Calculated properties

optB86b-vdW gives a freestanding sheet of Hf₃Se₅S (remark: doubtful: it includes the strain energy of another functional's geometry) an energy of mixing from HfS2 and HfSe2 as such sheets of -0.957 meV/atom.
HSE06 hybrid DFT gives a freestanding sheet of ordered HfSe₁.₅S₀.₅ (remark: doubtful: it includes the strain energy of another functional's geometry) an energy of mixing from HfS2 and HfSe2 as such sheets of 1.879 meV/atom.